{"compound": "hydrogen interstitial (H_i) in a-In-Ga-Zn-O with In:Ga:Zn = 3:1:2", "system": "Fermi level at the conduction band edge, relative to ½H₂", "method": "r2SCAN", "remark": "a learned potential made the glass; not checked against measurements; some of its traps are shallow in r2SCAN, and may ionise in a larger cell", "standard deviation over sites of the formation energy (charge -1) [eV]": 0.48}